Calculated properties

| Formula | Theory | Remark | Energy of the configuration with broken surface bonds relative to the lowest-energy intact one [eV] |
|---|---|---|---|
| 5-atom Mo cluster on TiN(111) terminated by a complete NH layer at the positions of the next N layer | r2SCAN+rVV10 | an idealized termination; this method missed its lab check; reactions weren't searched for, so a lower one may exist | -4.81 |
| Cu_n cluster (n = 6) on Si(100)-(2×1) precovered with one OH + H pair per dimer, all OH on a single side of the dimer row | r2SCAN+rVV10 | this method missed its lab check; reactions weren't searched for, so a lower one may exist | -1.90 |